crystal, space group, method, Drude plasma frequency [eV], root mean square (RMS) electron velocity on the Fermi surface [×10⁵ m/s], ρλ [×10⁻¹⁶ Ω m²], minimum plasma frequency [eV], largest intraband plasma frequency [eV], ρλ product along the best axis [×10⁻¹⁶ Ω m²]
In₅Mg₂Sc, I4/mmm, r²SCAN, 6.56, 9.40, 11.4, 6.32, 6.68, 11.0
Pd₇Sc₄Si₂, Pbam, r²SCAN, 2.97, 3.56, 20.9, 1.46, 4.45, 9.48
Pt₅Ca₂Si₂, P4/mmm, r²SCAN, 3.54, 4.78, 23.4, 3.07, 3.76, 21.5
CsAgPb2Cl7, I-4m2, r2SCAN+rVV10, 2.08, 3.94, 48.7, 0.16, 2.55, 32.5
In₃MgSr₂, Cm, r²SCAN, 3.06, 5.59, 30.0, 2.38, 3.41, 25.1
SnPd₂Sc₂, R-3m, r²SCAN, 1.59, 3.05, 61.6, 0.94, 1.83, 46.5
AlTi₄PN₂, P-6m2, r²SCAN, 2.87, 3.58, 21.9, 2.80, 2.91, 21.7
Zn₇PdY₂, P-4m2, r²SCAN, 5.53, 6.49, 10.8, 4.58, 5.94, 9.20